{"compound": "reaction Ru(dmpd)* → Ru* + dmpd* on Ru(10-15) precovered with 13.3 O per nm²", "system": "1.35 nm² cell, dmpd: 2,4-dimethylpentadienyl", "method": "RPBE//rev-vdW-DF2", "remark": "this method puts whole depositions too far uphill; the layer rearranges into a higher form than its reference, and a lower one may exist; the search may have missed a lower arrangement of the layer", "reaction energy (each species adsorbed separately) [eV]": 1.44}
{"compound": "HfZrO4", "space_group": "Pc", "system": "Y on Hf's site next to interstitial H, polar orthorhombic phase, Hf and Zr in alternate (001) planes, charge +1, spin 1/2, about C1 symmetry, nucleus: O with 2 Zr at 2.08 to 2.15 Å, 1 Hf at 2.17 Å and 1 Y at 3.06 Å, 2.74 Å from the atom with the most spin", "method": "HSE06", "net p spin on the atom (in its PAW sphere) [electrons]": 0.038}
{"compound": "w-aluminum nitride", "system": "Pt_Al center, total magnetic moment 1 μB for q = +2 and 2 μB for q = +1", "method": "r²SCAN", "remark": "this method missed its lab check", "transition level above valence band (+2/+1) [eV]": 0.27, "transition level below conduction band (+2/+1) [eV]": 4.64}
{"compound": "MgF2 bulk phase", "space_group": "P42/mnm", "system": "etch reaction MgF2(s) + NMe3(g) → MgF2(NMe3)(g)", "method": "HSE06-D3(BJ)//r2SCAN+rVV10", "remark": "only r2SCAN+rVV10 has a lab check's verdict", "overall reaction energy per atom removed [eV]": 2.91}
{"compound": "pristine (110) surface of rutile TiO2", "system": "ordered monolayer of the sulfonic acid C10H5F17O3S (R-SO3H → RSO3* + H*, R = 1H,1H,2H,2H-perfluorodecyl, H* on a surface anion), 2.09 × 10¹⁴ molecules/cm², 2 per cell", "method": "rev-vdW-DF2", "remark": "this kind of calculation missed its lab check; sensitive to the slab's thickness; such tilts were far too large", "mean tilt of the tails from the surface normal [degrees]": 60}
{"compound": "diamond cubic silicon", "system": "Se_Si–In_Si pair, charge 0, spin 1/2, about C3v symmetry, nucleus: Se with 3 Si at 2.48 Å and 1 In at 2.74 Å, part of the defect, 2.48 Å from the atom with the most spin", "method": "HSE06", "remark": "probably depends on the cell's size", "net spin on the atom (in its Voronoi cell) [electrons]": 0.034, "net s spin on the atom (in its PAW sphere) [electrons]": 0.039, "net p spin on the atom (in its PAW sphere) [electrons]": -0.017, "net d spin on the atom (in its PAW sphere) [electrons]": 0.003}
{"compound": "Ir(111), with a quarter layer of O in fcc hollows (2×2)", "system": "C atom (bonded to 3 H and Si; C-Si 1.91 Å) of intact adsorbed SiMe3(NHSiMe3), coverage 0.98 per nm²", "method": "PBEsol ΔSCF on r2SCAN+rVV10 geometries", "remark": "not checked against measurements", "core-level C 1s binding-energy shift (relative to C bonded to 3 H and Si in gaseous SiMe3(NHSiMe3), 1.87 Å from its heavy neighbour, after adding the adsorbate-free surface's work function) [eV]": -0.81}
{"compound": "amorphous In-Ga oxide (In:Ga = 1:5)", "system": "O atom (neighbours Ga at 1.88 Å (which has 4 O), Ga at 1.89 Å (4 O), Ga at 1.98 Å (4 O); 2.21 Å from the defect) at an O vacancy (charge +2; the missing O was bonded to 1 In and 2 Ga; nearest metals Ga at 2.1 Å, Ga at 2.4 Å, In at 2.5 Å, Ga at 3.6 Å and Ga at 3.6 Å), 1 eV broadening, energy scale calibrated to ZnO's measured peak", "method": "LAK with a full core hole on r2SCAN geometries", "remark": "such values missed their lab check; a learned potential made the glass; includes a lasting rearrangement of the glass", "onset of the O K-edge absorption (where the cross-section reaches 0.25 Mb) [eV]": 532.40, "centroid of the O K-edge absorption (over 528 to 548 eV) [eV]": 538.15, "peak energy of the O K-edge absorption (1st of 2 peaks) [eV]": 533.6, "peak energy of the O K-edge absorption (2nd of 2 peaks) [eV]": 538.3}